First-principles data

Task: estimate the PBEsol result for Co4CaSrC4 [I422].
Answer: formation energy from the elements 0.18 eV atom⁻¹

Task: estimate the PBEsol result for TaRhCu2 [Pmmn].
Answer: formation energy from the elements -0.20 eV atom⁻¹

Q: What does PBEsol give for ordered GeSe0.25Te0.75 [Cm]?
A: The formation energy from the elements is -0.13 eV atom⁻¹.

Q: What does HSE06 give for Ti2ZrPbO7 [P2_1/m] (remark: doubtful: two programs disagree under PBEsol)?
A: The formation energy from the elements is -2.96 eV atom⁻¹.